Crystal & Symmetry & Method & Remark & E$_{f}$ [eV/atom] & experimental value \\
\hline
S1 Ta1 Te1 & P-6m2, #187 & PBEsol & doubtful: it includes the strain energy of another functional's geometry & -0.69 & - \\
In2AlSb3 & Imm2 & PBE+D3 & doubtful: it includes the strain energy of another functional's geometry & -0.13 & - \\
Cr2 Se1 Te1 & Pmn2$_{1}$, #31 & LDA & doubtful: it includes the strain energy of another functional's geometry & -0.05 & - \\
K5AgTe3 & P-62m & PBEsol & - & -0.76 & - \\
InSb3Se3Te3 & Cm & PET-OMAD-S (machine-learned potential) & doubtful: it includes the strain energy of another functional's geometry & -0.15 & - \\
CrFe3O6 & R3 & PBEsol & doubtful: it includes the strain energy of another functional's geometry & -1.50 & - \\
Bi1 Sb2 Sc1 Te6 & R3m, #160 & r2SCAN+D3(BJ) & - & -0.48 & - \\
B2 cobalt aluminide & Pm-3m, #221 & PBE & - & -0.59 & formation enthalpy -26.4 kcal/mol, or -0.572 eV/atom (298 K) \\